r2SCAN+rVV10 gives the band of the O-H stretch of hydrogen-bonded OH bonded to Ga and In (one mode per cell) at the reacting site after the step O-SiH2(NEt2)* + H2O → O-SiH2(OH)* + HNEt2 (earlier: SiH2(NEt2)2 binds at O-H and loses NEt2 as HNEt2) on a-InGaZnO4 surface at a coverage of 6.9 OH/nm² (computational cell 1.2 nm² in area) (remark: such values missed their lab check in r2SCAN+rVV10; one small patch, and a learned potential made the glass; the product may have lower forms; rough for a hydrogen-bonded group) an anharmonic wavenumber ν̃_anh (Morse approximation) of 2934 cm-1.